DFT results

Q: What does PBE, unrelaxed give for MnGaO₄H₂ in Fdd2, #43?
A: The mean altermagnetic band splitting calculated with PBE is 0.084 eV, the maximum altermagnetic spin splitting (PBE) is 0.23 eV and the largest on-site moment m_max in GGA-PBE is 3.13 μB.

Q: What does PBE, unrelaxed give for Na2CoMnO4 in Imma?
A: The mean altermagnetic band splitting calculated with PBE is 0.077 eV, the maximum altermagnetic spin splitting (PBE) is 0.40 eV, the degree of spin polarisation of a current flowing in the optimum direction at the PBE level is 26 % and the largest on-site moment m_max in GGA-PBE is 3.11 μB.

Q: What does PBE, unrelaxed give for rutile MnF₂?
A: The mean altermagnetic band splitting calculated with PBE is 0.049 eV, the maximum altermagnetic spin splitting (PBE) is 0.20 eV and the largest on-site moment m_max in GGA-PBE is 4.15 μB.

Task: estimate the PBE, unrelaxed result for FeMnF₆ in C2/c, #15.
Answer: mean altermagnetic band splitting calculated with PBE 0.147 eV, maximum altermagnetic spin splitting (PBE) 0.41 eV and largest on-site moment m_max in GGA-PBE 3.73 μB

Task: estimate the PBE, unrelaxed result for V₂Cl₅F in Fdd2, #43.
Answer: mean altermagnetic band splitting calculated with PBE 0.020 eV, maximum altermagnetic spin splitting (PBE) 0.06 eV and largest on-site moment m_max in GGA-PBE 1.50 μB

Task: estimate the PBE, unrelaxed result for CrVBr4 in C2/c.
Answer: mean altermagnetic band splitting calculated with PBE 0.027 eV, maximum altermagnetic spin splitting (PBE) 0.13 eV and largest on-site moment m_max in GGA-PBE 3.48 μB

Task: estimate the PBE, unrelaxed result for CoBr₂ in Pnnm, #58.
Answer: mean altermagnetic band splitting calculated with PBE 0.050 eV, maximum altermagnetic spin splitting (PBE) 0.43 eV and largest on-site moment m_max in GGA-PBE 2.36 μB

Task: estimate the PBE, unrelaxed result for LiFe(CN2)2 in Pnnm.
Answer: mean altermagnetic band splitting calculated with PBE 0.083 eV, maximum altermagnetic spin splitting (PBE) 0.46 eV, degree of spin polarisation of a current flowing in the optimum direction at the PBE level 31 % and largest on-site moment m_max in GGA-PBE 3.35 μB

Q: What does PBE, unrelaxed give for GaCoY in Pnma, #62?
A: The mean altermagnetic band splitting calculated with PBE is 0.000 eV, the maximum altermagnetic spin splitting (PBE) is 0.00 eV, the degree of spin polarisation of a current flowing in the optimum direction at the PBE level is 0.0 % and the largest on-site moment m_max in GGA-PBE is 0.00 μB.

Q: What does PBE, unrelaxed give for MnMgCl₄ in Fdd2, #43?
A: The mean altermagnetic band splitting calculated with PBE is 0.092 eV, the maximum altermagnetic spin splitting (PBE) is 0.42 eV and the largest on-site moment m_max in GGA-PBE is 4.34 μB.

Q: What does PBE, unrelaxed give for V₃O₄ in I4₁md, #109?
A: The mean altermagnetic band splitting calculated with PBE is 0.047 eV, the maximum altermagnetic spin splitting (PBE) is 0.39 eV and the largest on-site moment m_max in GGA-PBE is 1.59 μB.

Q: What does PBE, unrelaxed give for calcite-type FeBO₃ in R3̄c, #167?
A: The mean altermagnetic band splitting calculated with PBE is 0.069 eV, the maximum altermagnetic spin splitting (PBE) is 0.33 eV and the largest on-site moment m_max in GGA-PBE is 3.70 μB.

Q: What does PBE, unrelaxed give for CrClF₂ in I4₁/amd, #141?
A: The mean altermagnetic band splitting calculated with PBE is 0.048 eV, the maximum altermagnetic spin splitting (PBE) is 0.22 eV and the largest on-site moment m_max in GGA-PBE is 2.31 μB.

Task: estimate the PBE, unrelaxed result for Fe₂CuLiTeS₃ in P222₁, #17.
Answer: mean altermagnetic band splitting calculated with PBE 0.070 eV, maximum altermagnetic spin splitting (PBE) 0.33 eV, degree of spin polarisation of a current flowing in the optimum direction at the PBE level 7 % and largest on-site moment m_max in GGA-PBE 3.07 μB

Task: estimate the PBE, unrelaxed result for FeCl2F in Fddd.
Answer: mean altermagnetic band splitting calculated with PBE 0.038 eV, maximum altermagnetic spin splitting (PBE) 0.22 eV and largest on-site moment m_max in GGA-PBE 3.68 μB

Q: What does PBE, unrelaxed give for FeTe in P4₂/mmc, #131?
A: The mean altermagnetic band splitting calculated with PBE is 0.146 eV, the maximum altermagnetic spin splitting (PBE) is 0.70 eV, the degree of spin polarisation of a current flowing in the optimum direction at the PBE level is 37 % and the largest on-site moment m_max in GGA-PBE is 2.88 μB.